Task: estimate the PBEsol result for atomic nitrogen adsorbed on the (111) surface of Cu in Fm-3m (step adsorption of N on unreconstructed Cu(557), A steps ({100} microfacets), 12.4 Å wide terraces, 1 N per 7.6 Å of step, binding to 2 Cu in the edge row and 2 at the bottom of the step) (remark: not checked against measurements).
Answer: energy relative to the most stable terrace site -0.69 eV